P21/c La2SiO5(010) on Fm-3m Rh(111) by r2SCAN+rVV10 (remark: this method missed its lab check) -> bulk static εr of the film material along the surface normal 14.5, high-frequency relative permittivity ε∞ of the film's bulk crystal along the interface normal 3.65
Ca0.5Pb0.5SnO3/SrSnO3 on Ca0.5Pb0.5SnO3(001) by a dielectric-dependent hybrid + SOC -> valence band offset Ev(Ca0.5Pb0.5SnO3) − Ev(SrSnO3) 1.395 eV, calculated bandgap of Ca0.5Pb0.5SnO3 3.340 eV, calculated bandgap of SrSnO3 4.428 eV
TiO2(112) (I41/amd) grown on Ag2ZnSnS4(001) by r2SCAN+rVV10 -> work of separation 0.42 J m-2, smallest cross-interface atomic separation 2.35 angstrom, potential step due to the interface dipole 0.32 eV
La2SiO5(10-1) grown on LaCuOSe(102) by r2SCAN+rVV10 -> work of separation 1.03 J m-2, smallest cross-interface atomic separation 2.38 angstrom, potential step due to the interface dipole -0.22 eV
Pd2Si(10−11) with an Ag(001) overlayer by r2SCAN+rVV10 -> work of separation 2.08 J m-2, metal–substrate work of adhesion Wa (not exceeding 2σ_metal) 2.08 J m-2, θc 53 °, equilibrium interface separation deq 1.74 angstrom
AlB2-type YSi2(11-20) grown on Pb3O4(110) by r2SCAN+rVV10 (remark: this method failed a lab check: work of separation) -> work of separation 1.30 J m-2
Pt(100) grown on ZnGa2Te4(100) by r2SCAN+rVV10 -> smallest cross-interface atomic separation 2.41 angstrom, potential step due to the interface dipole 0.34 eV
Gd/GaN(0001) stack by DFT-r2SCAN -> interfacial energy σ -3.22 J m-2
BeAu/3C-SiC(100) stack by DFT-r2SCAN -> interfacial energy σ 1.38 J m-2
AlInAs2(100) [zincblende (110)] with a CuAlTe2(110) overlayer, fit 3 by DFT-HSE06 (remark: this method missed its lab check) -> valence band offset Ev(CuAlTe2) − Ev(AlInAs2) 0.18 eV, conduction band offset Ec(CuAlTe2) − Ec(AlInAs2) 0.88 eV
CdGeAs2(100) grown on InGaN2(100) [wurtzite (11-20)] by r2SCAN+rVV10 -> work of separation 1.49 J m-2, smallest cross-interface atomic separation 1.86 angstrom, potential step due to the interface dipole -0.23 eV
ScNi2Ga/diamond(111) stack by r2SCAN with HSE06 band edges (remark: this method failed its lab check) -> ΦBn 4.03 eV, ΦBp 1.26 eV
Bi/ZnO(000-1) stack by r2SCAN with HSE06 band edges (remark: this method failed its lab check) -> ΦBn 0.66 eV, ΦBp 1.84 eV
interface between crystalline NbC and amorphous Al2O3, interfacial oxygen 2 nm⁻² by DFT-r2SCAN (remark: a learned potential made the glass; this method failed its lab check) -> eWF 5.201 eV
PdTe2(0001)/Bi4Ge3O12(110) contact by r2SCAN+rVV10 with HSE06 band edges (remark: this method failed a lab check: a barrier's change between two metals on one substrate) -> ΦBp 2.91 eV
I4/mmm VNi3(112) on P6/mmm VB2(10-11) by r2SCAN+rVV10 -> work of separation 4.34 J m-2, smallest cross-interface atomic separation 1.95 angstrom, contact potential Vc 0.47 eV